DFT results

r2SCAN with HSE06 band edges predicts that V2Ga5 on GaN(0001) (remark: this method failed its lab check) has a φ_Bn of 1.36 eV and a φ_Bp of 1.79 eV.
r2SCAN with hybrid band edges predicts that a-Y₀.₆Ti₀.₄O₁.₇ in contact with SiGe (remark: a learned potential made the glass; this method failed its lab check) has a conduction band offset (CBO, Y₀.₆Ti₀.₄O₁.₇ relative to SiGe) of 1.374 eV and a valence band offset (VBO, barrier for holes) of 3.218 eV.
HSE gives W substituting for Mo at the MoSi₂(110)/Si(001) interface (1.12×10¹⁴/cm²) (remark: an idealized interface; the same calculation in r2SCAN failed its lab check) an n-type SBH of 0.81 eV and a p-type Schottky barrier height of 0.34 eV.
r2SCAN+rVV10 with HSE06 band edges gives the La₂SiO₅(100) (X1 oxyorthosilicate type)–In(101) interface a φ_Bn of 2.27 eV.
r²SCAN gives Co in place of Pt at the interface of PtSi(110) on Si(111) (1.3×10¹⁴ per cm²) (remark: an idealized interface; this method failed its lab check) an n-type SBH of 0.44 eV and a p-type Schottky barrier height of 0.33 eV.
r2SCAN with HSE06 band edges gives RhO2 on Ge(111) (remark: this method failed its lab check) a φ_Bn of 0.31 eV and a φ_Bp of 0.34 eV.
r2SCAN with HSE06 band edges predicts that the O-terminated diamond(110)–NbB₂ interface (remark: this method failed its lab check) has a φ_Bn of 3.39 eV and a φ_Bp of 1.91 eV.
r2SCAN+rVV10 with HSE06 band edges gives Ibam V6Si5(010) on P-31m CdAs2O6(10-10) (remark: this method failed a lab check: a barrier's change between two metals on one substrate) a φ_Bn of 0.63 eV and a φ_Bp of 3.59 eV.
r2SCAN+rVV10 with HSE06 band edges gives Fm-3m Cu(110) on F-43m LiAlGe(110) (remark: this method failed a lab check: a barrier's change between two metals on one substrate) a φ_Bn of 0.16 eV and a φ_Bp of 0.17 eV.
r2SCAN with HSE06 band edges predicts that ZrNi2Si2 on Ge(001) (remark: this method failed its lab check) has a φ_Bn of 0.56 eV and a φ_Bp of 0.09 eV.
r2SCAN with HSE06 band edges predicts that the AlSb(001)–InBi interface (remark: this method failed its lab check) has a φ_Bn of 1.38 eV and a φ_Bp of 0.20 eV.
r2SCAN+rVV10 with HSE06 band edges gives Ti(0001) (P6₃/mmc) on MgS(100) (Fm3̄m) (remark: this method failed a lab check: a barrier's change between two metals on one substrate) a φ_Bn of 0.11 eV and a φ_Bp of 3.72 eV.
r2SCAN+rVV10 with HSE06 band edges gives Fm-3m LaSb(100) on R-3m MgCN2(01-12) (remark: this method failed a lab check: a barrier's change between two metals on one substrate) a φ_Bn of 1.95 eV and a φ_Bp of 3.08 eV.
r2SCAN+rVV10 with HSE06 band edges predicts that the GaPO₄(011̄2) (berlinite type)–Re(0001) interface has a φ_Bn of 2.94 eV.
r2SCAN with HSE06 band edges gives the InAlP₂(110)–WB₂ interface (remark: this method failed its lab check) a φ_Bn of 0.92 eV and a φ_Bp of 1.31 eV.
r2SCAN+rVV10 with HSE06 band edges gives NbRu(101) (P4/mmm) on GeS(100) (Pnma) (remark: this method failed a lab check: a barrier's change between two metals on one substrate) a φ_Bn of 0.71 eV and a φ_Bp of 0.98 eV.
r2SCAN+rVV10 with HSE06 band edges predicts that ThGe(100) (Fm3̄m) on CdS(101̄0) (P6₃mc) (remark: this method failed a lab check: a barrier's change between two metals on one substrate) has a φ_Bn of 0.16 eV and a φ_Bp of 2.03 eV.
r2SCAN with HSE06 band edges predicts that the 6H-SiC(0001̄)–TaIr interface (remark: this method failed its lab check) has a φ_Bn of 0.74 eV and a φ_Bp of 2.17 eV.
r2SCAN with HSE06 band edges predicts that the AlGaAs₂(001)–HfSi interface (remark: this method failed a lab check: a barrier's change between two contacts on one III–V crystal; this method failed a lab check: a barrier's change between two nitrides or other such compounds on Si or Ge) has a φ_Bn of 0.98 eV and a φ_Bp of 0.76 eV.
r²SCAN predicts that H in an interstitial site at the interface between MoSi₂(110) and the Si(111) substrate (1.95×10¹⁴/cm²) (remark: an idealized interface; this method failed its lab check) has an n-type SBH of 0.13 eV and a p-type Schottky barrier height of 0.65 eV.
r2SCAN+rVV10 with HSE06 band edges predicts that Sb(0001) (R3̄m) on LaN(100) (Fm3̄m) (remark: this method failed a lab check: a barrier's change between two metals on one substrate) has a φ_Bn of -0.22 eV and a φ_Bp of 0.87 eV.
r2SCAN with HSE06 band edges predicts that the Ga₂AsSb(001)–Nb interface (remark: this method failed a lab check: a barrier's change between two contacts on one III–V crystal; this method failed a lab check: a barrier's change between two nitrides or other such compounds on Si or Ge) has a φ_Bn of 0.15 eV and a φ_Bp of 0.26 eV.
r2SCAN+rVV10 with HSE06 band edges predicts that YCo₅(0001) (P6/mmm) on CdS(0001)A (P6₃mc) (remark: this method failed a lab check: a barrier's change between two metals on one substrate) has a φ_Bn of 0.76 eV and a φ_Bp of 1.43 eV.
r2SCAN+rVV10 with HSE06 band edges gives Fm-3m Rh2P(100) on P63mc BeO(10-10) (remark: this method failed a lab check: a barrier's change between two metals on one substrate) a φ_Bn of 5.12 eV and a φ_Bp of 4.47 eV.